| Crystal | Space group | Case | Method | Remark | Result |
|---|---|---|---|---|---|
| Fe5AlSi4 | P4/mmm, No. 123 | - | r2SCAN | doubtful: it includes the strain energy of another functional's geometry | enthalpy of formation -0.29 eV atom⁻¹ |
| Rb3O4F | I4/mmm, No. 139 | (100) face, 6.1 Å film | r2SCAN | - | DOS near EF (about ±0.2 eV) 1.708 states/eV per atom |
| PdCu4In | F-43m, No. 216 | Fe_Cu defect, 1 in 16 | r2SCAN | - | substitution energy 0.83 eV |
| Ce4Pd8CuPtGa6 | I-42m, No. 121 | - | PBEsol | - | volumetric mass density 9.582 g/cm3; mean NN distance 2.604 Å; lattice parameter along the a axis 5.636 Å; unit-cell parameter c 22.79 Å; avg. distance from Cu to its 8 NNs 2.682 Å; avg. distance from Pt to its 8 NNs 2.776 Å |
| Cr2FeGaN | P4/mmm, No. 123 | Ga_Cr^{×} defect, 30-atom cell | HSEsol | - | total magnetic moment per cell 50.12 μB; highest spin moment of any atom 2.864 μB |
| Y4RuPt3 | P4/mmm | (110) surface, 7.3 Å film | optPBE-vdW | - | vacuum work function 3.70 eV |
| BaPd4BiP2 | P4/mmm, No. 123 | Pb_Bi defect, 1 in 4 | rMS-RPBEl | - | DOS near EF (about ±0.4 eV) 0.610 states/eV per atom |
| Ga6Te2Se3S | Cm, No. 8 | - | r2SCAN+D3(BJ) | - | lattice parameter along the a axis 16.72 Å; lattice constant b 3.855 Å; unit-cell parameter c 10.08 Å; volumetric mass density 5.022 g/cm3; mean NN distance 2.449 Å; conventional-cell β 106.4 deg |